| Formula | Case | Theory | Remark | Result |
|---|---|---|---|---|
| amorphous mixed oxide of indium, gallium and zinc in the atomic proportions 2:3:1 | O atom (bonded to 2 In and 1 Ga; 1.70 Å from the defect) at interstitial H (charge -1; as a hydroxyl; nearest metals Ga at 2.5 Å, In at 2.7 Å, In at 2.8 Å, In at 3.0 Å and Ga at 3.0 Å) | r2SCAN | such values missed their lab check; a learned potential made the glass; it may ionize in a larger cell; metals trap two of the electrons, and in HSE06 such forms are almost never as stable as charge +1 | ¹⁷O quadrupole coupling constant (C_Q) -3.21 MHz; quadrupole asymmetry parameter η 0.77 |
| the third transition state in the aqueous cleavage of the Si-O bond of Si(OH)3-OH by water (helped by F⁻) | 3 further explicit waters, etchant at 1 mol/L, associative path; at this point: Si-O breaks | B3LYP-D4/C-PCM | - | internuclear distance of the scissile Si–O bond to the leaving group 2.217 angstrom; magnitude of the imaginary wavenumber 124 1/cm |